Simulation summary

Q: What does r2SCAN meta-GGA give for orthorhombic Fe10Ga7Nb3 (Immm)?
A: The enthalpy of formation is -0.1 eV/atom.

Q: What does r2SCAN+rVV10 give for triclinic As2Se5Zr (P-1)?
A: The enthalpy of formation is -0.7 eV/atom.